Simulation summary

Rb₂NiBr₅ [I4mm], (100) slab, film thickness 18.6 Å | HISS | electron affinity 6.25 eV